- KFeRhSe3 (No. 2): r²SCAN mean Bader basin volume V_Bader of K 21.8 Å3, mean Bader basin volume V_Bader of Fe 12.5 Å3, mean Bader basin volume V_Bader of Rh 15.7 Å3, mean Bader basin volume V_Bader of Se 29.9 Å3
- Mn5Fe3 (No. 65): r²SCAN mean Bader basin volume V_Bader of Mn 12.4 Å3, mean Bader basin volume V_Bader of Fe 13.1 Å3
- La4Pd12Ga (Im-3m): r²SCAN mean Bader basin volume V_Bader of La 19.1 Å3, mean Bader basin volume V_Bader of Pd 19.1 Å3, mean Bader basin volume V_Bader of Ga 13.1 Å3
- LaSn2S4 (Cmcm): r2SCAN+rVV10 mean Bader basin volume V_Bader of La 21.6 Å3, mean Bader basin volume V_Bader of Sn 19.2 Å3, mean Bader basin volume V_Bader of S 27.5 Å3